PBEsol run on Ag2ZnSnSe3S (space group Cm) finished: shear modulus (Hill average) = 16.56 GPa, Young's modulus (Hill average) = 45.38 GPa, Poisson's ratio (Hill average) = 0.370, longitudinal speed of sound in a polycrystal = 3.783 km/s, transverse speed of sound in a polycrystal = 1.717 km/s, elastic Debye temperature = 197.8 K
PET-OMAD-S (machine-learned potential) run on Al2GeS (space group I-42d) finished: shear modulus (Hill average) = 29.96 GPa, Young's modulus (Hill average) = 77.61 GPa, elastic constant C11 = 87.59 GPa, elastic constant C12 = 52.85 GPa, elastic constant C13 = 48.16 GPa, elastic constant C33 = 94.72 GPa
GFN1-xTB (tight binding) run on Si5C3Ge2 (space group I-4m2) finished: shear modulus (Hill average) = 76.67 GPa, Young's modulus (Hill average) = 195.3 GPa, elastic constant C11 = 274.8 GPa, elastic constant C12 = 57.57 GPa, elastic constant C13 = 102.2 GPa
PET-OMAD-S+D3(BJ) (machine-learned potential) run on Te2AsPSe (space group C2/m) finished: shear modulus (Hill average) = 25.84 GPa, Young's modulus (Hill average) = 67.19 GPa, highest zone-centre vibration of the computed cell = 282.5 cm⁻¹, Poisson's ratio (Hill average) = 0.300
PET-OMAD-S (machine-learned potential) run on TaNb2AsBi2 (space group Imm2) finished: shear modulus (Hill average) = 54.31 GPa, Young's modulus (Hill average) = 143.0 GPa, Poisson's ratio (Hill average) = 0.317, longitudinal speed of sound in a polycrystal = 4.199 km/s, transverse speed of sound in a polycrystal = 2.175 km/s, elastic Debye temperature = 263.9 K
HSEsol run on PtIr2Cu (space group P4/mmm) finished: shear modulus (Hill average) = 125.7 GPa, Young's modulus (Hill average) = 330.7 GPa, elastic constant C11 = 478.2 GPa, elastic constant C12 = 206.2 GPa, elastic constant C13 = 252.9 GPa, elastic constant C33 = 334.7 GPa
EAM (force field) run on Ta4Ni3 (space group P6/mmm) finished: shear modulus (Hill average) = 39.93 GPa, Young's modulus (Hill average) = 109.8 GPa, elastic constant C11 = 239.8 GPa, elastic constant C12 = 120.9 GPa, elastic constant C13 = 76.23 GPa, elastic constant C33 = 292.2 GPa
MACE-MPA-0 (machine-learned potential) run on Rh2AlB2 (space group I4/mmm) finished: shear modulus (Hill average) = 69.55 GPa, Young's modulus (Hill average) = 189.4 GPa, elastic constant C11 = 321.0 GPa, elastic constant C12 = 126.1 GPa, elastic constant C13 = 208.0 GPa, elastic constant C33 = 374.7 GPa
MACE-MPA-0 (machine-learned potential) run on BaSrZn2O2S2 (space group P3m1) finished: shear modulus (Hill average) = 25.98 GPa, Young's modulus (Hill average) = 67.58 GPa, elastic constant C11 = 92.11 GPa, elastic constant C12 = 41.31 GPa, elastic constant C13 = 38.97 GPa, elastic constant C33 = 86.02 GPa
PBEsol run on NaK2F3 (space group I4/mmm) finished: shear modulus (Hill average) = 19.87 GPa, Young's modulus (Hill average) = 50.11 GPa, elastic constant C11 = 59.41 GPa, elastic constant C12 = 29.43 GPa, elastic constant C13 = 15.61 GPa
PET-OMAD-S (machine-learned potential) run on Ag4ICl3 (space group Pm-3m) finished: shear modulus (Hill average) = 9.58 GPa, Young's modulus (Hill average) = 27.05 GPa, highest zone-centre vibration of the computed cell = 162.9 cm⁻¹, Poisson's ratio (Hill average) = 0.411, longitudinal speed of sound in a polycrystal = 3.194 km/s, transverse speed of sound in a polycrystal = 1.238 km/s
BLYP run on PbAg2Se2 (space group P-3m1) finished: shear modulus (Hill average) = 14.21 GPa, Young's modulus (Hill average) = 38.28 GPa, elastic constant C11 = 61.32 GPa, elastic constant C12 = 30.00 GPa, elastic constant C13 = 31.50 GPa